r²SCAN+rVV10 gives the 119Sn Mössbauer spectrum of La5Sn2P2 (space group Cmce) a δIS (Sn, rel. to CaSnO3 or SnO2) of 1.90 mm/s, a Sn Mössbauer ΔEQ of -1.25 mm/s, an electric field gradient Vzz at Sn of 14.8 ×10²¹ V/m² and an EFG asymmetry (Sn) of 0.32.
DFT-r2SCAN gives the 119Sn Mössbauer spectrum of Ba2Pt2Sn (space group Immm) a δIS (Sn, rel. to CaSnO3 or SnO2) of 1.80 mm/s, a Sn Mössbauer ΔEQ of 0.57 mm/s, an electric field gradient Vzz at Sn of -6.82 ×10²¹ V/m² and an EFG asymmetry (Sn) of 0.04.
DFT-r2SCAN gives the 119Sn Mössbauer spectrum of Ca2Rh4Ga3Sn (space group P-4m2) a δIS (Sn, rel. to CaSnO3 or SnO2) of 1.71 mm/s, a Sn Mössbauer ΔEQ of 0.50 mm/s, an electric field gradient Vzz at Sn of -6.04 ×10²¹ V/m² and an EFG asymmetry (Sn) of 0.00.
r²SCAN+rVV10 predicts that the 119Sn Mössbauer spectrum of In6SnBi2 (space group Amm2) has a δIS (Sn, rel. to CaSnO3 or SnO2) of 2.39 mm/s, a Sn Mössbauer ΔEQ of -0.72 mm/s, an electric field gradient Vzz at Sn of 8.71 ×10²¹ V/m² and an EFG asymmetry (Sn) of 0.09.
DFT-r2SCAN predicts that the 119Sn Mössbauer spectrum of Rb2MnSnO4 (space group I-4) has a δIS (Sn, rel. to CaSnO3 or SnO2) of 0.63 mm/s, a Sn Mössbauer ΔEQ of -0.40 mm/s, an electric field gradient Vzz at Sn of 4.80 ×10²¹ V/m² and an EFG asymmetry (Sn) of 0.01.
DFT-r2SCAN predicts that the 119Sn Mössbauer spectrum of Mg14ZrSn (space group Amm2) has a δIS (Sn, rel. to CaSnO3 or SnO2) of 2.04 mm/s, a Sn Mössbauer ΔEQ of 1.51 mm/s, an electric field gradient Vzz at Sn of -17.9 ×10²¹ V/m² and an EFG asymmetry (Sn) of 0.34.
DFT-r2SCAN predicts that the 119Sn Mössbauer spectrum of ZnIn3Sn (space group P21/c) has a δIS (Sn, rel. to CaSnO3 or SnO2) of 2.60 mm/s, a Sn Mössbauer ΔEQ of 0.55 mm/s, an electric field gradient Vzz at Sn of -6.60 ×10²¹ V/m² and an EFG asymmetry (Sn) of 0.10.
r²SCAN+rVV10 gives the 119Sn Mössbauer spectrum of Zn2SnTe4 (space group P-42m) a δIS (Sn, rel. to CaSnO3 or SnO2) of 1.89 mm/s, a Sn Mössbauer ΔEQ of 0.01 mm/s, an electric field gradient Vzz at Sn of -0.152 ×10²¹ V/m² and an EFG asymmetry (Sn) of 0.00.
DFT-r2SCAN gives the 119Sn Mössbauer spectrum of Nb6PtSn (space group Pm-3) a δIS (Sn, rel. to CaSnO3 or SnO2) of 1.44 mm/s and a Sn Mössbauer ΔEQ of 0.00 mm/s.
DFT-r2SCAN predicts that the 119Sn Mössbauer spectrum of Ga2Sn (space group P63/mmc) has a δIS (Sn, rel. to CaSnO3 or SnO2) of 3.06 mm/s and a Sn Mössbauer ΔEQ of 0.07 mm/s.
r²SCAN+rVV10 gives the 119Sn Mössbauer spectrum of Au2InSnBi (space group C2/m) a δIS (Sn, rel. to CaSnO3 or SnO2) of 2.55 mm/s, a Sn Mössbauer ΔEQ of -0.26 mm/s, an electric field gradient Vzz at Sn of 2.98 ×10²¹ V/m² and an EFG asymmetry (Sn) of 0.50.
DFT-r2SCAN gives the 119Sn Mössbauer spectrum of Pt6CdSn (space group P4/mmm) a δIS (Sn, rel. to CaSnO3 or SnO2) of 1.43 mm/s and a Sn Mössbauer ΔEQ of -0.02 mm/s.
DFT-r2SCAN predicts that the 119Sn Mössbauer spectrum of ZnIn14Sn (space group P4/mmm) has a δIS (Sn, rel. to CaSnO3 or SnO2) of 2.85 mm/s, a Sn Mössbauer ΔEQ of 0.20 mm/s, an electric field gradient Vzz at Sn of -2.42 ×10²¹ V/m² and an EFG asymmetry (Sn) of 0.00.
DFT-r2SCAN gives the 119Sn Mössbauer spectrum of Ca3SnH2 (space group Cmcm) a δIS (Sn, rel. to CaSnO3 or SnO2) of 1.76 mm/s, a Sn Mössbauer ΔEQ of 0.51 mm/s, an electric field gradient Vzz at Sn of -6.12 ×10²¹ V/m² and an EFG asymmetry (Sn) of 0.13.
r²SCAN+rVV10 predicts that the 119Sn Mössbauer spectrum of Ba2SrSn2Sb4 (space group C2/m) has a δIS (Sn, rel. to CaSnO3 or SnO2) of 2.71 mm/s, a Sn Mössbauer ΔEQ of 0.98 mm/s, an electric field gradient Vzz at Sn of -11.4 ×10²¹ V/m² and an EFG asymmetry (Sn) of 0.51.
r²SCAN+rVV10 gives the 119Sn Mössbauer spectrum of CaPb2SnBr8 (space group P2/m) a δIS (Sn, rel. to CaSnO3 or SnO2) of 4.22 mm/s, a Sn Mössbauer ΔEQ of 0.18 mm/s, an electric field gradient Vzz at Sn of -1.87 ×10²¹ V/m² and an EFG asymmetry (Sn) of 0.95.